DFT results

| formula | space group | system | functional | remark | result |
|---|---|---|---|---|---|
| Si(100) 2×1 with both atoms of every dimer bearing one H, and F in place of 3.4 H per nm² | - | reaction H(surface) + HF(g) → F(surface) + H2(g), lateral cell area of 1.18 nm² | r2SCAN+rVV10 | this method missed its lab check on metals | integral reaction energy at this coverage, averaged from zero coverage -1.01 eV; average reaction energy from 1.7 per nm² to this coverage -1.00 eV |
| Ru vacancy on Ru/Si-terminated Pnma Ru2Si(010) | - | bulk-truncated surface | DFT (r2SCAN) | not checked against measurements; a lower path may exist; may include the magnetism of the slab's underside; uses lower magnetic states in which it wasn't relaxed; this ideal face wouldn't be stable in equilibrium | Vineyard frequency prefactor, hop along [100] 36 THz; magnitude of the imaginary mode frequency at the saddle point for the hop along [100] 2.4 THz |
| an isolated pair of neutral Mg and P atoms | - | lowest electronic state found, classical scattering by the repulsive part of the potential, by centre-of-mass energy | scalar-relativistic LDA | not checked against measurements | transport cross section at 100 eV 2.57 Å²; transport cross section at 300 eV 1.39 Å²; transport cross section at 1000 eV 0.633 Å²; transport cross section at 3000 eV 0.249 Å² |
| reaction Ir(MeCp)(chd)* → Ir(cyclo[CH2CHCHCHCHCH])(MeCp)* + H* on Ir(111) precovered with 3.7 NH per nm² | - | 1.61 nm² cell, chd: 1,3-cyclohexadiene | RPBE//rev-vdW-DF2 | the barrier may be too high, as the path starts above the reactants' lowest state; the layer rearranges into a higher form than its reference, and a lower one may exist; the search may have missed a lower arrangement of the layer; it binds differently on the clean surface | change in apparent activation energy relative to the clean surface, both measured from the gas phase 1.48 eV |
| fcc Rh(111) / melt-quenched TaN (≈ 10 Å) / fcc Rh(111) trilayer | - | mean of 3 small samples, listed from the bottom up, close-packed rows parallel, the two leads twinned | DFT (r2SCAN) | this method missed its lab check; a learned potential made the glass; the film is partly ordered; it has moments that may be an artifact | rigid-separation work at the weakest cleavage plane 3.50 J/m^2; relaxed separation work at the cut weakest under rigid separation 3.04 J/m^2 |
| clean Pt(111) surface | - | one impact of a neutral 14.3 eV Xe atom, incident angle 45° (0° = normal), undeflected path 0.70 Å from one Pt and 1.57 Å from a second, both in the topmost layer, sample at 0 K | r2SCAN molecular dynamics | not checked against measurements; one trajectory, not a mean | final kinetic energy of the scattered Xe atom 5.42 eV; E_f/Ei of the scattered Xe 37.9 %; exit angle of the scattered Xe from the surface normal 48 °; θ_scat of reflected Xe (measured from the incident direction) 92 ° |
| rhombohedral Sb₂Te₃ | R3̄m | La replacing Sb | hybrid DFT (HSE06) | - | nearest-neighbor La-Te distance (charge state 0) 3.17 Å; La displacement from the ideal lattice site, charge state 0 0.02 Å |
| In/1H-MoS₂ free-standing monolayer with a four-S vacancy cluster made of two adjacent empty columns (one In atom) | - | transition-state structure for through-plane migration across the sheet | r2SCAN+rVV10 | - | atom–sheet distance, measured from the sheet's mid-plane 0.00 Å; In Bader charge 0.56 e; Hirshfeld spin population of In, N↑ − N↓ 0.07 Bohr magnetons; total spin magnetic moment 1 Bohr magnetons; nearest-neighbour In–Mo distance 2.43 Å; energy cost of deforming the sheet 2.46 eV |